| Crystal | Case | Functional | Remark | Result |
|---|---|---|---|---|
| bare AlN(10-10) surface | surface N atom (bonded to 3 Al, and to Si of the adsorbate; 0.1 Å above the adsorbate-free surface's top heavy atom; one of 2 alike) beside reacted trisilylamine (split into H7NSi3 (on N) and 2 × H (on Al)), adsorption density 1.08 nm⁻² | HSE06 ΔSCF on r2SCAN+rVV10 geometries | its lab check passed, but had no case like this; other products may be lower | N 1s binding energy (referenced to the vacuum level of the adsorbate-free surface, calibrated to one measured line) 402.19 eV; N 1s binding energy shift relative to the substrate peak 1.07 eV |
| bare β-Si$_{3}$N$_{4}$ (0001) surface | surface N atom (bonded to 2 Si, and to Pt of the adsorbate; 0.1 Å below the adsorbate-free surface's top heavy atom) beside intact adsorbed Pt(MeCp)Me3, adsorption density 0.67 nm⁻² | HSE06 ΔSCF on r2SCAN+rVV10 geometries | its lab check passed, but had no case like this; the surface is metastable, as it has a lower form; partly dissociated, with a bond stretched by over 18%; at best metastable, as a reacted form is lower | N 1s binding energy (referenced to the vacuum level of the adsorbate-free surface, calibrated to one measured line) 401.77 eV; N 1s binding energy shift relative to the substrate peak -0.89 eV |
| bare TiN(100) surface | surface N atom (bonded to 5 Ti, and to Si of the adsorbate; 0.3 Å above the adsorbate-free surface's top heavy atom) beside intact adsorbed Si(OEt)4, adsorption density 0.86 nm⁻² | RPBE ΔSCF on r2SCAN+rVV10 geometries | its lab check passed, but had no case like this; the hole is probably overscreened in this small cell | E$_{B}$(N 1s) (E$_{F}$ = 0, calibrated to one experimental line) 397.20 eV; N 1s binding energy shift relative to the substrate peak -0.02 eV |
| non-crystalline HfO$_{2}$ carrying 6.7 OH per nm² of surface | N atom (in C4H12HfN2; bonded to 2 C and Hf, and to Hf of the surface) of the adsorbed product of the step O-H* + O-Hf(NMe2)3* → (O)2Hf(NMe2)2* + HNMe2 (earlier: Hf(NMe2)4 binds at O-H and loses NMe2 as HNMe2), adsorption density 0.84 nm⁻² | HSE06 ΔSCF on r2SCAN+rVV10 geometries | its lab check passed, but had no case like this; one small patch, and a learned potential made the glass; the product may have lower forms | N 1s binding energy (referenced to the vacuum level of the adsorbate-free surface, calibrated to one measured line) 402.34 eV |